trigonal AlInSrGe2 (P3m1, no. 156), (11-20) facet, 4.4 Å slab; HSE12s (remark: doubtful: it includes the strain energy of another functional's geometry); specific surface energy: 0.69 J/m2
tetragonal AlRh2Mo (P4/mmm, no. 123), (110) facet, 4.0 Å slab; vdW-DF-cx (remark: doubtful: it includes the strain energy of another functional's geometry); specific surface energy: 2.79 J/m2
cubic HfPo (Fm-3m, no. 225), (001) facet, 11.9 Å slab; HSE06 (remark: doubtful: it includes the strain energy of another functional's geometry); specific surface energy: -1.30 J/m2
rhombohedral Rh4TiMg3 (R-3m, no. 166), (10-10) facet, 6.3 Å slab; LDA (remark: doubtful: it includes the strain energy of another functional's geometry); specific surface energy: 2.39 J/m2
KHgSe (C2/m), (001) surface, 21.7 Å film; LDA (remark: doubtful: it includes the strain energy of another functional's geometry); specific surface energy: 0.20 J/m2
monoclinic AlAg3 (C2/c, no. 15), (001) facet, 7.0 Å slab; EAM (force field); specific surface energy: 0.94 J/m2
monoclinic Nb2TiC2 (C2/c, no. 15), (110) facet, 8.9 Å slab; r²SCAN; specific surface energy: 3.22 J/m2
CsRbCd2P2 (P-3m1), (11-20) surface, 4.4 Å film; r²SCAN+D4+SOC; specific surface energy: 0.41 J/m2
hexagonal FeTaGe (P-62m, no. 189), (10-10) facet, 5.4 Å slab; SevenNet-0 (machine-learned potential); specific surface energy: 2.55 J/m2
tetragonal Rh2ScSi2 (I4/mmm, no. 139), (100) facet, 5.9 Å slab; r²SCAN; specific surface energy: 2.12 J/m2
Zn2GaPN4 (I-4), (100) surface, 6.7 Å film; HSEsol (remark: doubtful: it includes the strain energy of another functional's geometry); specific surface energy: 3.21 J/m2
tetragonal GaZnAu2La (I-4m2, no. 119), (100) facet, 6.5 Å slab; PET-OMat-S (machine-learned potential); specific surface energy: 0.91 J/m2